PBEsol + harmonic transition-state theory on rescaled r2SCAN geometries and vibrations run on NiSi in Pnma, N interstitial migration, ∥ [100] (fastest axis), P_N2 = 1 bar, hypothetical dilute solid solution with no compound formed (remark: not checked against measurements; one hop wasn't confirmed by a DFT saddle, so a barrier may be higher; reaching this path from the most stable site may cost more) finished: log₁₀[Φ/(atoms m⁻¹ s⁻¹)] at 100 °C = -17.1, log₁₀[Φ/(atoms m⁻¹ s⁻¹)] at 400 °C = -1.8, log₁₀[Φ/(atoms m⁻¹ s⁻¹)] at 800 °C = 5.4
r2SCAN+rVV10 run on hydroxylated monoclinic HfO2(-111) slab carrying 2.3 bridging and 2.3 terminal OH groups per square nanometer, band of the Hf-O stretch of OH bonded to Hf (mixed with the motion of the slab's own bonds; torsion of OH bonded to Hf; one mode per cell) at the reacting site before the step O-H* + HfCl4 → O-HfCl3* + HCl, in-plane cell area of 1.3 nm² (remark: such values missed their lab check in r2SCAN+rVV10; less sure, as it couples to atoms that were held) finished: harmonic frequency = 539 cm⁻¹
RPBE//r2SCAN+rVV10 run on rearranged form of bare C54-TiSi2(001), after adsorbing 5.1 H per nm², removal of one surface atom as SiH4(g), 1.57 nm² cell (remark: not checked against measurements; an upper bound) finished: minimum removal energy over the sites sampled, any ligands coming from the surface = 0.64 eV
ωB97M-V/SMD//B3LYP-D4 with no outer waters run on aqueous-phase [MoO2(C4H4O5)(H2O)2], distorted octahedral, singlet, ligand bound by 1 alcohol O and 1 carboxyl O, protonated at carboxyl O; ligand, in any protonation state: L-malate finished: Wiberg bond order from Mo to the ligand's alcohol O = 0.82, Mo-O(carboxyl) bond order (Wiberg) = 0.34, Mo–oxo bond order (Wiberg) = 1.75, lowest Mo–OH2 Wiberg bond index = 0.19, highest Wiberg bond index (WBI) between Mo and a coordinated water molecule = 0.33
optB86b-vdW on r2SCAN geometries run on HfN in Fm-3m, dissolved W, rich limits set by the pure elements or spontaneous vacancies, ignoring other compounds (remark: the same calculation in r2SCAN missed its lab check) finished: Hf-rich equilibrium activation enthalpy of diffusion via V_Hf, with its most stable site as the zero of energy = 5.80 eV, N-rich equilibrium activation enthalpy of diffusion via V_Hf, with its most stable site as the zero of energy = 4.14 eV
rev-vdW-DF2 run on vacancy on an inner site of N in free-standing monolayer MoSi2N4 finished: equilibrium charge state at midgap = 0.00 e
HSE06 hybrid DFT run on Si dangling bond (Ge, O, Si back bonds) near the interface in HfO2/SiO2/Si0.5Ge0.5(001) strained to match Si, 0.6 Å deep in Si0.5Ge0.5, from interface 1 at its top (001) face bordering SiO2 (remark: one site in one model; one charge is only metastable; this method failed its lab check on Si and SiC) finished: ε_vert(+1→0) − E_VBM(Si0.5Ge0.5) = 0.45 eV, relaxation energy after the vertical transition from charge +1 to 0 = 0.46 eV, mass-weighted atomic displacement on charge capture or emission, ΔQ (+1/0) = 3.1 amu^½ Å
ωB97M-V//r2SCAN+rVV10 run on F-terminated β-Ga2O3(010) (11.6 F/nm²), ligand transfer F* + HCl → Cl* + HF, which hands Cl to a top Ga atom (originally bonded to 3 F and 2 O), surface area of 1.37 nm² per cell (remark: r2SCAN+rVV10 missed its lab check on barriers; a higher saddle may lie on the way; the saddle covers only a later part of the step; the saddle covers only part of the step; the saddle may be that of another motion; the surface is metastable, as it has a lower form) finished: backward barrier from the adsorbed product state = 0.75 eV
r2SCAN meta-GGA run on interstitial F at the Σ3 (112)[1-10] symmetric tilt grain boundary in fluorite CoSi2, best interstitial site found, one segregated atom per 1.04 nm² of boundary plane (remark: not checked against measurements) finished: solute segregation energy from a bulk interstitial position in CoSi2 (negative for binding) = -2.56 eV
DD-PBE0 run on F on O's site in amorphous In-Zn oxide (In:Zn = 1:5), at an O site originally bonded to Zn at 2.00 Å, Zn at 2.11 Å, In at 2.15 Å, In at 2.21 Å, Fermi level at the conduction band minimum, against ½F2 and ½O2 (remark: a learned potential made the glass; not checked against measurements; one site in one model) finished: E^f (q = +1) = -1.22 eV, E^f (q = -1) = -0.23 eV
RPBE//r2SCAN+rVV10 run on (01-12) InF3 surface, reaction InI3* → In vacancy + InI3(g) at a top In atom (originally bonded to 6 F), surface area of 1.17 nm² per cell (remark: not checked against measurements; a state may be metastable) finished: ΔE_des of the etch product = 0.32 eV
transition-state theory on rev-vdW-DF2//r2SCAN+rVV10 run on bare Mo(110), reaction [CH2O]* + Mo(NtBu)2(NMe2)2 → NMe2* + [CH2O]Mo(NtBu)2(NMe2)* (Mo(NtBu)2(NMe2)2 = bis(tert-butylimido)bis(dimethylamido)molybdenum) at a full inhibitor layer of trimethoxy(propyl)silane (bound by Si(nPr)(OMe)3 → SiC5H13O2* + CH2O* + ½ H2; 2.0 per nm²), less one molecule per cell,, 1.54 nm² cell, gas at 10 Pa (remark: not checked against measurements; with estimated vibrations) finished: activation energy of the reaction from the adsorbed state, from the local Arrhenius slope at 250 °C = 1.04 eV, log10 k_fwd (k_fwd in s⁻¹, adsorbed reactant) at 250 °C = -0.5, base-10 logarithm of the reverse rate coefficient in s⁻¹ at 250 °C = 3.5, log10 of forward reaction events per site per second at 250 °C, disregarding the reverse reaction = -7.1
B2GP-PLYP-D3(BJ)//ωB97X-D3(BJ) run on the gas-phase dissociation IrCl2Br2 → IrClBr2 + Cl (remark: not checked against measurements; a ground state's spin is unsure) finished: D_0 = 2.35 eV
r2SCAN on r2SCAN+rVV10 geometries run on bare Si(100), with buckled dimers (p(2×2)), N atom (bonded to O and Co, and to Si of the surface) of intact adsorbed Co(CO)3(NO), coverage 0.85 per nm² (remark: less sure, as electrons probably drifted into a level that the hole pulls down) finished: final-state Bader charge of N, including the core-hole charge = -0.87 e, increase in the adsorbate's Bader electron population with the core hole (an overestimate of the charge transfer) = 0.46
r2SCAN+rVV10 run on one Ir adatom on freestanding monolayer h-BN with a ring vacancy of six atoms whose 6 edge atoms each bear one H, relaxed adsorption geometry finished: Bader partial charge of iridium = -0.08 e, Hirshfeld magnetic moment of Ir = 2.54 Bohr magnetons, total spin magnetic moment = 3 Bohr magnetons, shortest Ir–H interatomic distance = 1.84 angstrom, shortest Ir–B interatomic distance = 2.09 angstrom
rev-vdW-DF2 run on the reaction Al(CH3CH(CH2)CH3)(iPr-amd)* → Al(CH3CH(CH2)CH3)* + iPr-amd* on Al-terminated θ-CuAl2(001), iPr-amd: N,N'-diisopropylacetamidinate (remark: this method puts whole depositions too far uphill) finished: reaction energy with each species adsorbed separately = 0.18 eV
r2SCAN on HSE06 geometries run on wurtzite AlN in P63mc, N on Al's site, charge +3, spin 1/2, about Cs symmetry, nucleus: N with 3 N at 1.31 to 1.38 Å, part of the defect, 2.82 Å from the atom with the most spin finished: ¹⁴N quadrupole coupling constant e²qQ/h = -0.60 MHz, net spin within the atom's Voronoi cell = 0.011 electrons
harmonic transition-state theory on RPBE//rev-vdW-DF2 run on scission of CH3CCH3* into CH3CCH2* and H* on γ-TiAl(110) terminated by Al finished: log10 of the forward rate coefficient in s⁻¹ at 200 °C = 1.2, log10 of the forward rate coefficient in s⁻¹ at 300 °C = 3.3, log10 of the forward rate coefficient in s⁻¹ at 400 °C = 4.8, log10 of the reverse rate coefficient in s⁻¹ per surface site at 300 °C, for unit coverages of the reacting species = 1.8
PBEsol on HSE06 geometries run on alpha-quartz SiO2, vanadium incorporated on the Si sublattice, charge -1, spin 1, about C2 symmetry, nucleus: V with 4 O at 1.86 Å, part of the defect and with the most spin finished: net spin within the atom's Voronoi cell = 1.769 electrons
B3LYP-D4/C-PCM run on first intermediate in the aqueous cleavage of the Si-Ge bond of SiH2(GeH3)-GeH3 (a cluster model of SiGe) by OH⁻ with N(CH3)4⁺, 3 further explicit waters, etchant at 1 mol/L, its parts already together, associative path; at this point: adduct finished: d(Si–Ge) for the bond to the leaving group = 2.806 angstrom, new Si–O bond length = 1.788 angstrom, bond angle between the newly attached and departing groups = 174 °
rev-vdW-DF2 on r2SCAN+rVV10 geometries run on one Ag atom on free-standing monolayer h-BN with a four-atom hole (one N and its three neighbours) whose 6 rim atoms each carry one H (remark: not checked against measurements) finished: out-of-plane migration barrier through the layer from the landing site = 1.20 eV
optB88-vdW//r2SCAN+rVV10 run on native oxide of Co metal (wurtzite CoO(0001) model, 5.7 bridging OH groups per nm²), inhibitor layer of butylphosphonic acid (bound by BuPO3H2 → PC4H10O3* + H*), A = 1.40 nm² per cell (remark: r2SCAN+rVV10 missed its lab check on layers' densities and losses; some protons have moved; this method nearly closes the oxide's gap) finished: ΔE per molecule added, θ = 0 → 0.7 nm⁻² = -3.01 eV, ΔE per molecule added, θ = 0.7 → 1.4 nm⁻² = -3.69 eV, ΔE per molecule added, θ = 1.4 → 2.1 nm⁻² = -3.34 eV, ΔE per molecule added, θ = 2.1 → 2.8 nm⁻² = -2.13 eV, ΔE per molecule added, θ = 2.8 → 3.6 nm⁻² = -1.46 eV
HSE06-D3(BJ)//r2SCAN+rVV10 run on amorphous WO3 with 4.1 OH per nm² (a model of tungsten's native oxide), reaction O-[C3H9Si]* + MoCl5 → O-MoCl4* + [C3H9Si]Cl at a full inhibitor layer of (dimethylamino)trimethylsilane (bound by SiMe3(NMe2) + H* → SiC3H9* + C2H7N; 2.7 per nm²), 1.46 nm² cell (remark: not checked against measurements; a surface atom is drawn up, over an unknown barrier; one patch of a glass that a learned potential made) finished: ΔE_rxn (separated reactants → adsorbed products) = 0.48 eV, reaction energy from the separated reactants to the separated products = 0.66 eV
r2SCAN ΔSCF on r2SCAN+rVV10 geometries run on NH2/NH-terminated β-Si3N4(0001) with 6.0 NH2 nm⁻² and 6.0 NH nm⁻², C atom (bonded to H, O and 2 C) of intact adsorbed AlMe2(OiPr), adsorbate coverage of 0.67 per nm² (remark: its lab check passed, but had no case like this) finished: BE(C 1s) relative to E_vac of the surface prior to adsorption (single-line experimental calibration) = 290.12 eV